Cu1 Ni1 V2 (P4/mmm) by MACE-MPA-0 (machine-learned potential) (remark: without LO-TO splitting) → top optical phonon 233 cm-1
Pd1 Pt1 Te4 (C2/m) by MACE-MPA-0 (machine-learned potential) (remark: without LO-TO splitting) → top optical phonon 160 cm-1
Co4 Fe4 Ni1 Pt1 (Amm2) by PBEsol (remark: without LO-TO splitting) → top optical phonon 301 cm-1
Pt4 Si3 Sr2 (I-4m2) by PET-OMAD-S (machine-learned potential) (remark: without LO-TO splitting) → top optical phonon 397 cm-1
Mn6 Pd1 Rh5 (Cmmm) by PBEsol (remark: without LO-TO splitting) → top optical phonon 286 cm-1
CaPt2In (P63/mmc) by SevenNet-0 (machine-learned potential) (remark: without LO-TO splitting) → top optical phonon 165 cm-1
Al2 W1 Zn1 (I-4m2) by PBEsol (remark: without LO-TO splitting) → top optical phonon 361 cm-1
Ba1 Gd1 O3 (R-3c) by MACE-MPA-0 (machine-learned potential) (remark: without LO-TO splitting) → top optical phonon 569 cm-1
Al2 Ga3 P4 Sb1 (R3m) by PBEsol (remark: without LO-TO splitting) → top optical phonon 436 cm-1
Ga2 Y3 Zn1 (P4/mmm) by SevenNet-l3i5 (machine-learned potential) (remark: without LO-TO splitting) → top optical phonon 144 cm-1
Sb1 Te1 Y2 (R-3m) by PET-OMat-S (machine-learned potential) (remark: without LO-TO splitting) → top optical phonon 172 cm-1
YSc2N3 (P21/m) by PBEsol (remark: without LO-TO splitting) → top optical phonon 621 cm-1